Calculated properties

Crystal; Space group; Case; Functional; Remark; Result
Nb2Mo2CN3; P2/m; O substituting for N (site 2 of 3), 1 in 12; PBEsol; -; energy of substitution -0.58 eV
monoclinic Ge3Hf3N8; C2, monoclinic; point defect Al_Ge (site 1 of 2), substitution level 1/6; HSE06; doubtful: it includes the strain energy of another functional's geometry; energy of substitution -0.94 eV
L12 TaRh3; Pm-3m; V substituting for Ta, 1 in 8; BLYP; doubtful: it includes the strain energy of another functional's geometry; energy of substitution 0.93 eV
SrMg6Sn2; P4/mmm; neutral Sr vacancy, 36-atom cell, from the pure elements; PBEsol; -; defect formation enthalpy ΔHf 2.79 eV
4H-SZn; P63mc, hexagonal; point defect Ti_Zn (site 2 of 2), substitution level 1/16; r2SCAN; -; "unit-cell parameter a 3.824 Å; cell length c 12.52 Å; mean distance between the dopant and its 4 nearest neighbours 2.427 Å; ΔV/V (per-atom volumes) 1.261 %"
Sr4Zn3Ge; Pmm2; neutral Zn vacancy (site 1 of 3), 32-atom cell, from the pure elements; r2SCAN+D3(BJ)-ATM; -; defect formation enthalpy ΔHf 0.72 eV
orthorhombic BaMgS2; Pmmn, orthorhombic; (010) surface plane, 12.5 Å thick film; PBEsol; -; ionization energy 4.59 eV
Y2Ni2Cu3; C2/m; (100) surface, 4.4 Å film; HISS; -; DOS within ~0.2 eV of EF 0.326 states/eV per atom